DFT results

When Ga2Cr3TaC2 (#156) is calculated with r2SCAN, the net magnetic moment is 0.2 μB per atom.
When Bi2Ti6N (#164) is calculated with r2SCAN, the net magnetic moment is 0.0 μB per atom.